formula; space group; system; method; remark; result
cubic W; Im-3m, no. 229; (12 5 5) surface plane, stepped surface with (211) terraces, unreconstructed; r2SCAN+rVV10 on rescaled PBEsol geometries; "not checked against measurements; run without spin, though a magnetic state lies lower"; specific surface energy 4.25 J m⁻²
antipolar Pbca Hf0.5Zr0.5O2 (100) slab in vacuum (6 cation layers); -; indices defined for lattice constants 10.0, 5.2, 5.1 Å, hafnium and zirconium occupying alternate planes, double-sided adsorption with 1 HF per side in a 27 Å² cell; LDA on r2SCAN+rVV10 geometries; not checked against measurements; "specific surface energy (mean of both faces, relative to the crystal and free HF at 0 K) 0.51 J m⁻²; energy above the monoclinic bulk (space group P21/c), with HF referenced to the free molecule at 0 K 167.6 meV per cation; relative energy of the parent bulk polymorph, referenced to bulk monoclinic P21/c 26.8 meV per cation"